Computed values

hexagonal RhCo3 (space group P-6m2) by PET-OMat-S (machine-learned potential) → volume 11.8 Å³/atom
orthorhombic NbMo (space group Cmmm), at 4 GPa by DFT-LDA → volume 15.7 Å³/atom